{"compound": "monoclinic In₂Rb₂S₃Se", "space_group": "Pm, monoclinic", "method": "DFT (PBEsol)", "electron band mass [m0]": 0.18}
{"compound": "trigonal Mo₃SSe₇Ta", "space_group": "P3m1, trigonal", "method": "optB88-vdW", "average DOS within approximately ±0.4 eV of the Fermi level [states/eV per atom]": 0.211}
{"compound": "PdZrAs2", "space_group": "P4/nmm", "method": "rVV10", "remark": "doubtful: it includes the strain energy of another functional's geometry", "ΔH_f [eV atom⁻¹]": -0.60}
{"compound": "orthorhombic FeNbPtRu", "space_group": "Pmmm, orthorhombic", "system": "point defect Nb_Ru[0], 32-atom cell", "method": "r2SCAN meta-GGA", "average DOS within approximately ±0.4 eV of the Fermi level [states/eV per atom]": 0.628, "spin polarization P close to the Fermi level [%]": -28.71, "total spin magnetic moment of the cell [μB]": 19.89, "largest atomic spin magnetic moment [μB]": 2.862}
{"compound": "orthorhombic Al₃La₂Pd₄Zn", "space_group": "C222, orthorhombic", "system": "point defect Y_La, 1 in 8", "method": "r2SCAN meta-GGA", "average DOS within approximately ±0.4 eV of the Fermi level [states/eV per atom]": 0.642}
{"compound": "UMoC2", "space_group": "Pnma", "system": "(001) surface, 16.5 Å film", "method": "SG4", "average DOS within approximately ±0.2 eV of the Fermi level [states/eV per atom]": 1.065}
{"compound": "trigonal Ca₂O₃Sr (101̄0)", "space_group": "P3̄m1, trigonal", "system": "12.0 Å film", "method": "DFT-LDA", "ionization energy [eV]": 3.22}
{"compound": "monoclinic Ba₂O₅Y₂", "space_group": "C2/m, monoclinic", "method": "HSE06 hybrid DFT", "minimum atomic pair distance r_min [Å]": 2.209}
{"compound": "tetragonal Al₂InNi₃ (110)", "space_group": "P4/mmm, tetragonal", "system": "8.3 Å film", "method": "r2SCAN meta-GGA", "vacuum work function [eV]": 4.67}
{"compound": "In2AlAs3", "space_group": "P-3m1", "system": "(10-10) surface, 10.2 Å film", "method": "DFT (PBEsol)", "mean nearest-neighbour distance [Å]": 2.621, "separation of the film's two opposite outermost atomic planes [Å]": 9.407, "minimum atomic pair distance r_min [Å]": 2.447}
{"compound": "trigonal AlGe₂MgY", "space_group": "P3m1, trigonal", "system": "point defect As_Ge (next to 1 Al, 3 Mg and 3 Y), 1 in 12", "method": "BEEF-vdW", "remark": "doubtful", "average DOS within approximately ±0.4 eV of the Fermi level [states/eV per atom]": 0.183}
{"compound": "tetragonal BeMgP₄Pb₂", "space_group": "I4̄, tetragonal", "method": "r2SCAN+rVV10", "remark": "doubtful: it includes the strain energy of another functional's geometry", "ΔH_f [eV atom⁻¹]": -0.12}